Computed values

When Ca2MgMoO6 (P21/c) is calculated with DFT (PBEsol), the energy of formation is -2.73 eV per atom.